DFT results

compound & space group & functional & result \\
\hline
La$_2$O$_2$Te & I4/mmm & r²SCAN, averaged at 300 K & mean hole mass 0.58 mₑ \\
LuSnSbO$_6$ & P312 & DFT-HSE06 & theoretical band gap 4.84 eV \\
lanthanum yttrium sulfide (LaYS$_3$) & Pnma & at 0 K, the Pockels tensor & largest clamped Pockels coefficient r 0.00 pm/V; largest clamped n³r over the permittivity along the field 0.00 pm/V; clamped n³r in the best direction 0.0 pm/V \\
strontium osmium germanide (SrOs$_2$Ge$_2$) & I4/mmm & DFT-r2SCAN & density 10.65 g/cm³; cohesive energy 5.42 eV/atom; states at Fermi level 0.522 per eV per atom \\
fluorite-type AuAl$_2$ & - & DFT-r2SCAN & width of the clear window above the lowest plasmon 0.00 eV; width of the hyperbolic range of photon energy 0.00 eV; least plasma energy over polarisations 7.72 eV \\
KNa2BN2 & I4/mmm & DD-RSH-CAM & theoretical excess of the least direct gap over the band gap by DD-RSH-CAM 0.42 eV \\
ThNF & P4/nmm & HSE06, of the electrons alone, at long wavelengths & birefringence 0.326; refractive index 2.139 \\
rubidium cerium nickel arsenide (RbCeNi$_2$As$_2$) & P-3m1 & DFT-PBEsol & phonon-limited resistivity at 300 K along the best direction 22.20 μΩ cm; ratio of the highest to the lowest resistivity by direction 447.37; phonon-limited resistivity at 77 K by Ziman's formula 5.78 μΩ cm; rise of the phonon-limited resistivity with temperature at 300 K 0.36 % per K; Drude lifetime of the electrons at 300 K 23.4 fs; plasma energy in PBEsol 2.51 eV \\
protactinium telluride (Pa$_3$Te) & Pm-3m & DFT-PBEsol & product of λ and the phonons' mean square energy 32 meV²; logarithmic mean energy of the phonons that couple 11.5 meV \\
lithium copper phosphide (Li$_2$CuP$_2$) & P4/mbm & DFT-r2SCAN & volume 14.4 Å³/atom \\
V$_3$GeC & Cmcm & DFT-r2SCAN & net moment 0.00 μB/atom \\
Ba2PtGa & Amm2 & DFT-PBE & density 6.77 g/cm³; energy above competing phases 4 meV/atom; cohesive energy 3.60 eV/atom; states at Fermi level 1.02 per eV per atom \\